Formula, Space group, Case, Functional, Remark, Result
L12 TiPd3, Pm-3m, "Si substituting for Pd, 1 in 24", PBEsol, -, substitution energy E_sub 1.36 eV
Y4PdS2, Cmcm, "neutral Pd vacancy, 28-atom cell", r2SCAN+SOC, -, density of states within about 0.4 eV of the Fermi energy 0.681 states/eV per atom
xieite (FeCr2O4), -, "neutral vacancy on the Cr sublattice, 42-atom cell", r2SCAN+rVV10, "doubtful: the moment doesn't fit the electron count, so bands are partly filled on this k-mesh", net magnetic moment of the simulation cell (spin only) 3.278 μ_B; largest atomic spin magnetic moment 3.771 μ_B
Ti3Pt5, P4/mmm, "neutral vacancy on the Pt sublattice (next to 2 Pt and 8 Ti), 32-atom cell, Pt-rich", TM, doubtful: it includes the strain energy of another functional's geometry, defect formation energy 2.85 eV
La5Co2Ge, Fmmm, "neutral Ge on the Co site, 32-atom cell", PBEsol, -, density of states within about 0.4 eV of the Fermi energy 0.940 states/eV per atom
CoPt3, R-3m, "(11-20) surface, 4.1 Å film", r²SCAN, -, work function Φ 4.80 eV
SrLa3Au4, P4/mmm, "neutral vacancy on the La sublattice (site 1 of 3), 32-atom cell, from the pure elements", r²SCAN, -, defect formation energy 1.70 eV
CsZnInP2, C2/m, "(110) slab, 11.9 Å film", r2SCAN+D3(BJ)-ATM, -, E_vac − E_CBM 2.20 eV
Sr2Cr3As2O2, C2, "Si-for-As substitution, 1 in 8", HSE12, -, net magnetic moment of the simulation cell (spin only) 12.05 μ_B; largest atomic spin magnetic moment 3.597 μ_B
CaPdNi3B, P6/mmm, -, HSE06, -, density of states within about 0.4 eV of the Fermi energy 0.290 states/eV per atom
GdAuSn, P6_3mc, -, HSE06, -, calculated band gap 0.00 eV
KRbSn2O3, R-3m, -, r²SCAN, -, orientationally averaged effective hole mass (harmonic average) 0.229 m_e
Ir4Co, -, "(0001) film, about 11 Å thick ({111} on the underlying cubic axes), with Pt for the outermost Ir", LDA, -, magnetization M 0.24 Bohr magnetons per atom
ordered Sn0.6Si0.4, Cm, "neutral vacancy on the Sn sublattice (site 5 of 6), 30-atom cell", r²SCAN, -, density of states within about 0.4 eV of the Fermi energy 0.231 states/eV per atom
In7RuSb8, P-4m2, far pair, PBEsol, -, calculated ε(lowest unoccupied) − ε(highest occupied) 0.000 eV
Ba2CuPoO6, Fm-3m, "P-for-Po substitution, 1 in 4", PBEsol, -, density of states within about 0.4 eV of the Fermi energy 0.486 states/eV per atom
LaWN2, C2/m, -, r²SCAN, -, mean atomic volume 14.4 Å3/atom
Y3TiGa12, P4/mmm, "neutral Ga interstitial, 32-atom cell, from the pure elements", HSE06, doubtful: it includes the strain energy of another functional's geometry, defect formation energy 0.67 eV
Mg14YSn, P-6m2, -, r²SCAN, -, lattice parameter a 6.498 Å; unit-cell edge length c 10.23 Å
Zn2SiO4, I-42d, "Fe-for-Zn substitution, 1 in 12", PBEsol, -, calculated ε(lowest unoccupied) − ε(highest occupied) 0.000 eV
Zr5Sn3C, P6_3/mcm, "neutral vacancy on the Zr sublattice (17-fold site), 36-atom cell, from the pure elements", r2SCAN+SOC, doubtful: it includes the strain energy of another functional's geometry, defect formation energy 4.14 eV
Pt5Pd4, Immm, "(010) slab, 8.3 Å film", MACE-MPA-0 (machine-learned potential), -, surface formation energy 1.95 J/m^2
Mg3Sc12Zr, P4/mmm, "Cd substituting for Sc (site 2 of 5), 1 in 24", N12, -, density of states within about 0.4 eV of the Fermi energy 1.704 states/eV per atom
Ba2Sr8Mg, C2/m, -, PET-MAD-S 1.6 (machine-learned potential), -, enthalpy of formation 0.02 eV/atom
NiCu2Al, R3m, "(11-20) slab, 7.9 Å film", HISS, doubtful: it includes the strain energy of another functional's geometry, surface formation energy 1.56 J/m^2
Ag3AsO4, P-43n, -, r²SCAN, "doubtful: the average over energy may be far from the value at the Fermi level itself, and can even change the other way", density of states within about 0.4 eV of the Fermi energy 0.223 states/eV per atom
MgSnAt4, C2/m, -, rVV10, -, lowest zone-center optical phonon frequency (negative if imaginary) 32.09 cm^-1
Sb2S3, P-1, "sheet, 2 layers", r2SCAN+D3(BJ), -, IP 5.72 eV
Ta3Mo, Imma, "(001) surface, 9.2 Å film", r²SCAN, -, average nearest-neighbour interatomic distance 2.766 Å; slab thickness d between the centres of the outermost atoms 6.884 Å; minimum atomic pair distance r_min 2.737 Å
Ti4Fe5Ga, P4/mmm, "(101) surface, 8.6 Å film", r²SCAN, doubtful, magnetization M 0.56 Bohr magnetons per atom
Mo3WRh8, Cm, -, r²SCAN, -, calculated band gap 0.00 eV
KNaCd2Sb2, P-3m1, "(11-20) surface, 4.8 Å film", PBEsol+D3, -, calculated band gap 0.87 eV